Computed values

When a near-interface Ge dangling bond with three Ge–Si back bonds in the SiO2/unstrained Si0.75Ge0.25(001) system (within Si0.75Ge0.25, 0.6 Å from interface no. 2) is calculated with hybrid DFT (HSE06) (remark: one site in one model; one charge is only metastable; this method failed its lab check on Si and SiC), the ε_vert(+1→0) − E_VBM(Si0.75Ge0.25) is 0.04 eV, the energy gained by relaxing the defect in charge state 0 from the geometry of charge state +1 is 0.27 eV and the mass-weighted structural difference between the equilibrium geometries in charge states +1 and 0 is 3.1 amu^½ Å. When H_i near the interface of Si0.75Ge0.25 pseudomorphically grown on Si(001) (interface 1, 1.3 Å deep in Si, 2 bonded Si neighbours when charged +1, 1 when charged -1) is calculated with hybrid DFT (HSE06) (remark: one site in one model; a metastable level; this method missed its lab check; includes rebonding), the ε_vert(-1→0) − E_VBM(Si0.75Ge0.25) is 0.07 eV, the energy gained by relaxing the defect in charge state 0 from the geometry of charge state -1 is 0.31 eV and the mass-weighted structural difference between the equilibrium geometries in charge states 0 and -1 is 5.2 amu^½ Å.